Simulation summary

## ordered Mg₀.₅Cd₀.₅P₂ (F222), carriers: holes, per-atom: 0.1
PBEsol results
superconducting transition temperature at a doping of 0.1 holes per atom: 13.1 K
critical temperature for superconductivity in anisotropic theory under p-type doping of 0.1 holes per atom: 15.1 K
e-ph coupling parameter with 0.1 electrons removed per atom: 1.15
electron-phonon-coupling-weighted log-average phonon energy at a hole concentration of 0.1 per atom: 13.0 meV

## c-Zr3N4 (I-43d), carriers: holes, per-atom: 0.1
PBEsol results
superconducting transition temperature at a doping of 0.1 holes per atom: 6.6 K
critical temperature for superconductivity in anisotropic theory under p-type doping of 0.1 holes per atom: 6.9 K
e-ph coupling parameter with 0.1 electrons removed per atom: 0.58
electron-phonon-coupling-weighted log-average phonon energy at a hole concentration of 0.1 per atom: 32.1 meV

## aluminium antimonide (Pm-3n), carriers: holes, per-atom: 0.1
PBEsol results
remark: the doped crystal may be unstable
superconducting transition temperature at a doping of 0.1 holes per atom: 0.9 K
critical temperature for superconductivity in anisotropic theory under p-type doping of 0.1 holes per atom: 0.9 K
e-ph coupling parameter with 0.1 electrons removed per atom: 0.52
electron-phonon-coupling-weighted log-average phonon energy at a hole concentration of 0.1 per atom: 8.3 meV